According to r2SCAN+rVV10, C24H24F6PS16 (P-1, triclinic) has a calculated energy gap of 0.00 eV.
At the HSE level, Pb4Te2SeS (P2/m, monoclinic) shows a calculated energy gap of 0.91 eV.
At the HSE level, BaAl4As2O12 (I4/m, tetragonal) shows a calculated energy gap of 5.92 eV.
At the HSE level, Fr2PuO2Cl4 (C2/m, monoclinic) shows a calculated energy gap of 2.78 eV.